Computed values

| crystal | symmetry | system | theory | result |
|---|---|---|---|---|
| BaIr2Sn2 | I4/mmm | 193Ir Mössbauer spectrum | r²SCAN | δIS (Ir, rel. to Ir metal) 0.85 mm/s |
| Rb2Li2CeSe4 | C2/m | - | r2SCAN+rVV10 | volume per atom 27.4 Å³ per atom |
| Sr3Co4Ga4 | I-43m | - | r²SCAN | incompressibility 64 GPa |
| K2TlNi3F12 | R-3m | - | r2SCAN+U | thallium 6s density of states at the Fermi energy per eV per thallium atom 0.001; thallium 6p density of states at the Fermi energy per eV per thallium atom 0.00; nickel 3d density of states at the Fermi energy per eV per nickel atom 0.074; fluorine 2p density of states at the Fermi energy per eV per fluorine atom 0.021 |